We ran r²SCAN on 4H-SiC:Cd (P63mc, [Cd] = 3.0×10²¹ cm⁻³, 6.25% of C sites) (ordered array of neutral impurities on hexagonal (h) sites, 4 nearest-neighbor Si, pure host's r2SCAN lattice, local symmetry 3m, spin-orbit coupling neglected) (remark: not checked against measurements; the structure may be peculiar to so small a cell; another form is close in energy, and other methods may prefer it) and found that its mean energy of the Cd p level in the conduction band relative to the VBM is 3.20 eV, its bottom of the Cd p level in the conduction band (above the valence band edge) is 2.51 eV, its top of the Cd p-like level in the CB relative to the VBM is 3.82 eV, its Cd p level filling (conduction band) is 1.0 % and its share on Cd of the Cd p level in the conduction band is 31 %.